Crystal; Space group; Functional; Result
PdSrSb; #109; r²SCAN+rVV10; volume per atom 26.7 Å3/atom
BaAsSe3; #14; r²SCAN+rVV10; "hull distance 11 meV/atom; E_coh 3.77 eV/atom; crystallographic density Dx 4.96 g cm⁻³"
La2FeZnC; P4/mmm; r2SCAN meta-GGA; "Zn 3d orbital occupancy per atom 9.9; EF-referenced center of mass of the occupied Zn 3d partial DOS -7.25 eV; C 2p orbital occupancy per atom 3.4; EF-referenced center of mass of the occupied C 2p partial DOS -2.59 eV"
C13H13NO4; #2; r²SCAN+rVV10 shifted to the HSE06 gap; "n(0) 1.78; electronic part of the relative permittivity (εel) 3.18; refractive index n (λ = 589 nm) 1.84; optical anisotropy Δn in the long-wavelength limit 0.409; birefringence Δn at 589 nm 0.464; νd 18"